First-principles data

Crystal, Space group, Case, Method, Remark, CBM depth below vacuum [eV], lab value
Ge2O3(SO4), "Pmn21, #31", "(010) facet, top layer O (out of 3 O), then S, 2 O (out of 3 O) and O, from the bulk band edges", r2SCAN+rVV10, -, 5.40, -
RbSn2Br5, I4/mcm, "(101) surface, ending in half a plane of Br over Br and Sn, from the bulk band edges", r2SCAN+rVV10, -, 3.84, -
Sr2Ag2NiO2Se2(103) slab, "I4/mmm, #139", "top layer NiO, then SrAg, from the bulk band edges", r2SCAN, -, 3.81, -
C16H10AgClN2O4, Pc, "(10-2) surface, ending in 2 O over AgHCl, from the bulk band edges", HSE06, -, 4.62, -
Sr2VO(PO4)2(010) slab, "Cc, #9", "top layer 2 O, then Sr and P, from the bulk band edges", HSE06, -, 3.83, -
V2P4S13(001) slab, "P-1, #2", "top layer P, then S and 2 S, from the bulk band edges", HSE06, -, 4.21, -
macedonite (PTO), -, "(100) facet, top layer TiO2, then PbO, from the bulk band edges", HSE06, -, 2.74, -
RbBa4Sb3O, I4/mcm, "(101) surface, ending in half a plane of RbBa2 over Sb, from the bulk band edges", HSE06, -, 1.33, -
BaCuV2O7(100) slab, "Pnma, #62", "top layer Ba, then 2 O, from the bulk band edges", HSE06, -, 2.02, -
rock-salt BaO, Fm-3m, "(110) surface, ending in BaO over BaO, from the bulk band edges", HSE06, -, 0.48, BaO (Fm-3m): electron affinity 1.3 eV
ordered ZnTe0.2Se0.8(001) slab, "I-4m2, #119", "top layer half a layer of Zn, then Te, from the bulk band edges", HSE06, -, 3.42, -
Na2ZnV2O7(101) slab, "P-421m, #113", "top layer O (out of 3 O), then Na, 2 O (out of 3 O) and V, from the bulk band edges", r2SCAN, -, 3.65, -
Ga4GeSb2Te(110) slab, "I-42m, #121", "top layer half a layer of Sb, then Ga, from the bulk band edges", HSE06, -, 4.32, -
ordered AgIn0.5Ga0.5S2(102) slab, "I-4, #82", "top layer Ag2InGaS3, then S, from the bulk band edges", r2SCAN, -, 4.86, -
BeZnSi2As4(101) slab, "I-4, #82", "top layer half a layer of As, then Zn, from the bulk band edges", HSE06, -, 3.16, -
SrBiSe2F, P4/nmm, "(112) surface, ending in Se (out of SrSe) over Bi, half a plane of F, Se, Sr (out of SrSe) and SrSe, from the bulk band edges", r2SCAN+rVV10, -, 4.39, -
Al2Ge2O7(010) slab, "P21/c, #14", "top layer 2 O, then Al, from the bulk band edges", HSE06, -, 3.67, -
Cu2HgSiTe3Se(11-1) slab, "Cm, #8", "top layer half a layer of Hg, then Te, from the bulk band edges", HSE06, -, 4.10, -
huntite-type neodymium ferroborate(01-12) slab, -, "top layer half a layer of O, then FeB, half a layer of O and O, from the bulk band edges", r2SCAN+U, 4f levels left out, 4.05, -
Ca2Zr7O16(0001) slab, "R-3, #148", "top layer 3 O, then 3 Zr, from the bulk band edges", HSE06, -, 1.73, -
Ca2MgMoO6, P21/c, "(10-1) surface, ending in O over O, from the bulk band edges", HSE06, -, 3.92, -
ordered Sn0.5Ge0.5O2(100) slab, "Cmmm, #65", "top layer O, then SnGeO2, from the bulk band edges", HSE06, -, 6.63, -
Cs3Bi2Br9, P-3m1, "(10-11) surface, ending in half a plane of Br over CsBr, from the bulk band edges", HSE06, -, 3.44, -
Ba3PtS2, Immm, "(001) surface, ending in half a plane of BaPt over BaS, from the bulk band edges", r2SCAN+rVV10, -, 2.03, -